Simulation summary

H atom transfer from adsorbed NH3 to the Si-terminated Mo5Si3(110) surface, leaving NH2* by optB88-vdW//rev-vdW-DF2 (remark: not checked against measurements) -> ΔE_rxn (species adsorbed separately) -0.87 eV
gallium zinc oxide (amorphous, 1 Ga per 5 Zn), O atom (bonded to 1 Ga and 3 Zn; 2.77 Å from the defect) at an O vacancy holding two H (charge 0; as two H on metals; the missing O was bonded to 1 Ga and 3 Zn; nearest metals Zn at 1.6 Å, Ga at 2.0 Å, Zn at 2.2 Å, Zn at 2.3 Å and Ga at 3.3 Å) by HSE06 on r2SCAN geometries (remark: such values missed their lab check; a learned potential made the glass) -> ¹⁷O quadrupolar coupling constant C_Q 3.13 MHz
amorphous oxide with a metal composition of In:Ga:Zn = 1:2:1, O atom (bonded to 2 In and 1 Ga; 2.58 Å from the defect) at interstitial H (charge -1; as H on metal; nearest metals Ga at 1.6 Å, Ga at 1.8 Å, Ga at 2.8 Å, In at 3.0 Å and Ga at 3.2 Å) by r²SCAN (remark: not checked against measurements; a learned potential made the glass; usually not the lowest form at this charge; without the cell's charged background, about 0.2 eV higher per unit of positive charge; with the core hole its sign may differ) -> initial-state O 1s core-level binding energy shift relative to the O average in the defect-free film -0.61 eV, initial-state O 1s core-level binding energy shift relative to the same atom in the defect-free structure -0.39 eV
single O atom on a freestanding 1H-WSe2 monolayer with one Se vacancy in the top surface by HSE06-D3(BJ) on r2SCAN+rVV10 geometries (remark: r2SCAN+rVV10 missed the one such barrier measured; the highest hop lies on one face, not in the crossing; partly strain, at r2SCAN+rVV10's lattice constant) -> E(TS) − E(sheet) − E(free atom) for passage through the sheet -0.51 eV, permeation transition-state energy relative to ½ O2 2.17 eV, ΔETS (permeation, pristine-sheet adatom reference) 1.66 eV
clean (100)-oriented TiN surface, C atom (bonded to 2 H, N and C; C-N 1.45 Å, C-C 1.53 Å) of intact adsorbed Hf(NEtMe)4, adsorbed at a surface density of 0.56 × 10¹⁴ per cm² by RPBE ΔSCF on r2SCAN+rVV10 geometries (remark: its lab check passed, but had no case like this; the hole is probably overscreened in this small cell; a charge-transfer final state, so the main line may lie higher) -> EB(C 1s) (EF = 0, calibrated to one experimental line) 286.84 eV
hydroxylated anatase TiO2(001) at a terminal OH coverage of 4.7 nm⁻², F atom (bonded to Mo; F-Mo 1.84 Å; one of 2 alike) of intact adsorbed MoF6, adsorbed at a surface density of 0.78 × 10¹⁴ per cm² by r2SCAN+rVV10 (remark: the real surface's full reconstruction is left out; at best metastable, as a reacted form is lower) -> height relative to the topmost heavy atom of the surface before adsorption 2.5 Å
beta-Si3N4, P incorporated on the Si sublattice paired with P incorporated on the Si sublattice, total magnetic moment 1 μB for q = +1 and 0 μB for q = 0, metastable configuration at q = 0 by HISS (remark: one charge is never the lowest (negative U); such values missed their lab check) -> PL band width W(0 K) for electron capture by the +1 state 0.64 eV, 0 K emission peak width (FWHM) for capture of a VBM hole by the 0 charge state 0.65 eV
GaAs, As vacancy paired with C incorporated on the As sublattice, charge +2, Cs symmetry, local vibrational mode: the 3rd highest of 3, mainly a stretch of Ga-C by RPBE at r2SCAN's lattice -> ω_harm (64-site cell, 1 k-point) 500 cm^-1
OH-terminated amorphous SiO2 (4.1 OH nm⁻²), band of the O-H stretch of hydrogen-bonded OH bonded to Hf (one mode per cell) at the reacting site before the step O-H* + O-Hf(OH)3* → (O)2Hf(OH)2* + H2O (earlier: HfCl4 binds at O-H and loses Cl as HCl, then H2O replaces the grafted group's Cl with OH, releasing HCl (three times)), simulation cell of 1.5 nm² by rev-vdW-DF2 (remark: such values missed their lab check in r2SCAN+rVV10; one small patch, and a learned potential made the glass) -> harm. freq. 3635 cm^-1
OH-terminated amorphous InGaZnO4 (6.9 OH nm⁻²), band of the antisymmetric Zn-O stretch of O bonded to Hf and two Zn (one mode per cell) at the reacting site before the step O-HfCl3* + H2O → O-HfCl2(OH)* + HCl (earlier: HfCl4 binds at O-H and loses Cl as HCl), simulation cell of 1.2 nm² by rev-vdW-DF2 (remark: such values missed their lab check in r2SCAN+rVV10; one small patch, and a learned potential made the glass; other bonds also changed, which the equation doesn't show) -> harm. freq. 455 cm^-1
the reaction Al(CH3CH(CH2)CH3)3I* → Al(CH3CH(CH2)CH3)3* + I* on Al/Cu-terminated η2-CuAl(001) (axes b < c < a) by optB88-vdW//rev-vdW-DF2 (remark: this method puts whole depositions too far uphill; a pose with a barely broken bond is lower) -> ΔE_rxn (species adsorbed separately) -0.31 eV
otherwise clean AlAs(110) surface, reaction PHC(CH3)3* → PH* + H* + CH2C(CH3)2(g) (β-hydride elimination; the group's β H atom goes to a surface As atom that is bonded to its site) at two bonded surface atoms (Al-PHC(CH3)3 and As-H), surface supercell of 1.36 nm² by transition-state theory on rev-vdW-DF2//r2SCAN+rVV10 (remark: not checked against measurements; a lower path may exist) -> log10[k(400 °C)/s⁻¹] -7.1, log10[k(550 °C)/s⁻¹] -3.2, log10[k(700 °C)/s⁻¹] -0.5
atomic C on the Si-terminated MnP-type RhSi(011) surface, lattice parameters ordered b < a < c, 1.3 atoms nm⁻² C, most stable position by rev-vdW-DF2 -> largest host-lattice atomic displacement u_max 0.30 Å, host-lattice strain energy 0.58 eV
GaP, O incorporated on the P sublattice, charge state -1, Cs symmetry by HSE06 at r2SCAN's lattice -> average O–Ga bond length (2 bonds of the defect O, 64-site supercell, single k-point) 1.913 Å
hydroxylated monoclinic ZrO2(-111), with 4.5 bridging OH per nm², C atom (in C2H6Ga; bonded to 3 H and Ga; one of 2 alike) of the adsorbed product of the step O-H* + GaMe3 → O-GaMe2* + CH4, coverage 0.75 per nm² by r2SCAN ΔSCF on r2SCAN+rVV10 geometries (remark: not checked against measurements; the product may have lower forms) -> C 1s core-electron binding energy shift (ΔCEBE) from C attached to 3 H and one Ga in gaseous Me3Ga -1.18 eV, initial-state term of the C 1s core-level shift versus C with 3 H and Ga neighbours in GaMe3 vapour 0.07 eV, screening contribution to the C 1s CLS relative to gas-phase trimethylgallium (C bonded to 3 H and Ga) -1.25 eV
indium gallium oxide (amorphous, 3 In per 1 Ga), O atom (bonded to 4 In at 2.14 to 2.25 Å), pristine, quenched model 6 by r2SCAN with semicore states (remark: such values missed their lab check; a learned potential made the glass) -> ¹⁷O quadrupolar coupling constant C_Q -1.96 MHz
gaseous Li(MeCp), name: (methylcyclopentadienyl)lithium by binary-encounter-Bethe (BEB) theory on G0W0 levels//ωB97X-D3(BJ) (remark: not checked against measurements) -> peak position of the electron-impact ionization cross section 66 eV
B in-diffusion at Al/Co-terminated CoAl(110), boron coverage 1.5 nm⁻², from the most favorable site on the surface to the most favorable one at most 2.15 Å beneath it by rev-vdW-DF2 (remark: not checked against measurements) -> effective barrier for the overall process, ZPE not included 1.52 eV, zero-point energy correction to the barrier -0.01 eV, rate prefactor ν at 300 °C 6.3e+12 s⁻¹
AlN, Ti incorporated on the Al sublattice paired with Sc incorporated on the Al sublattice, charge 0, spin 1/2, about Cs symmetry, nucleus: Sc with 4 N at 2.03 to 2.09 Å, part of the defect, 3.12 Å from the atom with the most spin by PBEsol on HSE06 geometries -> spin density integrated over the atom's Voronoi cell 0.073 electrons
Ga2O3 in the amorphous state, Ga atom (bonded to 4 O; 3.43 Å from the defect) (the lower in coupling of 2 such) at an O vacancy with one H 2.4 Å away (charge -1; as H on metal; the missing O was bonded to 4 Ga; the metals nearest to the vacant site are Ga at 1.2 Å, Ga at 1.5 Å, Ga at 3.2 Å, Ga at 3.4 Å and Ga at 3.4 Å) by LAK on r2SCAN geometries (remark: such values missed their lab check; a learned potential made the glass; metals trap two of the electrons) -> C_Q(⁷¹Ga) -25.6 MHz
rhombohedral TiBaO3, Pd interstitial defect by r²SCAN -> shortest Pd–O separation, defect charge +4 1.95 Å, shortest Pd–O separation, defect charge +3 1.94 Å, shortest Pd–O separation, defect charge +2 2.01 Å, shortest Pd–O separation, defect charge +1 2.13 Å, shortest Pd–O separation, defect charge 0 1.98 Å
(110)-oriented silicon in which every top surface atom carries one H atom, etch step (*Si)(*SiH)SiF2 + HF(g) + HF(g) → (*Si)SiF3 + *SiH2 + HF(g) (HF breaking the Si-Si chain bond, with a second HF as the proton's relay; once the site has reacted with 1 HF), in-plane cell area of 1.25 nm² by r2SCAN+rVV10 (remark: other bonds change too) -> outward surface dipole change per cell from before to after the step, with any gas-phase product removed -0.11 e Å
O vacancy near the interface of nitrided SiO2 on Si0.75Ge0.25(110) strained to Si, site in the amorphous SiO2 film, 3.4 Å off interface 1, CN = 2 (Si) by HSE (remark: one site in one model; one charge is only metastable; this method missed its lab check; includes rebonding) -> 1D configuration coordinate offset ΔQ, charge states +1/0 12.0 amu^½ Å
rutile GeO2 (P42/mnm) with W on 6.25% of the Ge sites (2.2×10²¹ cm⁻³), periodic array of neutral dopants, at the undoped r2SCAN lattice, site symmetry mmm, no spin-orbit coupling by LAK on r2SCAN geometries (remark: not checked against measurements; another form is close in energy, and other methods may prefer it) -> computed Ē(lowest majority-spin W d gap level) − E_VBM 1.77 eV, computed bottom of the lowest majority-spin W d level in the gap (above the valence band edge) 1.68 eV, computed top of the lowest majority-spin W d-derived in-gap level above the valence band maximum 1.85 eV, occupation of the lowest majority-spin W d level in the band gap 100 %, share on W of the lowest majority-spin W d level in the gap 78 %
freestanding (001)-oriented ZrO2 thin film 6 cation layers thick, cut from the ferroelectric orthorhombic Pca2_1 phase, c polar, 53 Å² 1×2 cell, 2 × (OH⁻ on the P+ surface, H⁺ on the P− surface), 1 Ca replacing Zr in the outermost cation layer at P−, 1 oxygen vacancy per cell by r2SCAN+rVV10 (remark: this method missed its lab check; includes a lasting rearrangement of the host; includes a rearrangement of a face with the dopants in the middle) -> E(Ca at site) − E(Ca at mid-film), negative if favorable -0.832 eV per Ca
BN (space group F-43m), S incorporated on the N sublattice paired with Be incorporated on the B sublattice, lowest formation energy configuration for each q by DD-r2SCAN (remark: not checked against measurements) -> V_rel (q = 0) 11.2 Å^3, slope of the defect formation energy versus biaxial strain in the (001) plane (tensile positive) for charge state 0 -451 meV/%, dE_f/dε for uniaxial stress ∥ [110] (ε > 0 in tension, q = 0, min. over orientations) -243 meV/%, strain sensitivity of the defect formation energy under [110] uniaxial tensile stress, signed maximum over orientations (q = 0) -212 meV/%
V_O–Cl complex near the a-La2O3/a-SiO2 interface, d_int = 0.5 Å (in a-La2O3, from interface #1) by HISS (remark: one site in one model; a metastable level in HSE06; includes a wider rearrangement of the stack; its depth differs with its charge; the same calculation in HSE06 missed its lab check) -> E(+1/0) − EV, with EV of amorphous La2O3 3.92 eV, E(0/-1) − EV, with EV of amorphous La2O3 3.51 eV
a 4-atom Al cluster on bare InP(110), lowest form found, unreacted with the surface by GGA-PBEsol (remark: the same calculation in r2SCAN+rVV10 missed its lab check; may include a change of the surface itself; the intact adatom is only metastable; rests on an intact structure that is metastable against reacting with the surface; the flat form isn't level) -> cluster binding energy per atom vs. separated adatoms on the surface (positive = bound) 0.43 eV, adatom detachment energy (one atom, final state an isolated adatom) 0.81 eV
indium gallium oxide (amorphous, 2 In per 1 Ga), O atom (neighbours Ga at 1.81 Å (which has 4 O), In at 2.05 Å (6 O), In at 2.08 Å (6 O); 3.52 Å from the defect) at an O vacancy (charge +2; the missing O was bonded to 2 In and 1 Ga; nearest metals Ga at 1.9 Å, In at 2.5 Å, In at 2.8 Å, In at 3.2 Å and In at 3.6 Å) by r2SCAN ΔSCF (remark: not checked against measurements; a learned potential made the glass; includes a lasting rearrangement of the glass; without the cell's charged background, about 0.2 eV higher per unit of positive charge) -> O 1s core-level binding energy shift relative to the O average in the defect-free film -0.30 eV
Si–H bond cleavage in SiF3-H via acid hydrolysis with H3O⁺ in water, 3 additional explicit water molecules, 1 M etchant, associative mechanism by PBE0-D3(BJ)/SMD//B3LYP-D4 (remark: this method missed its lab check; probably too high, as the hydronium must stay beside the bond) -> maximum Gibbs energy rise from the reactants or any minimum to a later transition state at 25 °C 106.1 kJ/mol, log10 of the Eyring rate constant per bond (s⁻¹) at 25 °C and 1 M etchant -5.8
amorphous Al2O3 film on amorphous InGa3Zn2O8, O atom (bonded to 1 Al at 1.78 Å, 1 Ga at 1.88 Å and 1 In at 2.23 Å; 2.0 Å from the defect's centre; 0.5 Å into the amorphous InGa3Zn2O8 from the interface) at an O vacancy (charge 0; 0.2 Å into the amorphous InGa3Zn2O8 from the interface) in a stack by HSE (remark: one small model of the interface) -> ground-state O partial charge from intrinsic atomic orbitals -0.84 e
indium zinc oxide (amorphous, 1 In per 1 Zn), In atom (bonded to 5 O; 3.45 Å from the defect) at an O vacancy holding one H (charge +1; as H on metal; the missing O was bonded to 1 In and 2 Zn; nearest metals Zn at 1.8 Å, Zn at 1.9 Å, In at 2.4 Å, In at 3.4 Å and Zn at 3.5 Å) by r²SCAN (remark: such values missed their lab check, which had only other elements; a learned potential made the glass) -> C_Q(¹¹⁵In) -139 MHz, asymmetry ηQ of the quadrupole coupling tensor 0.66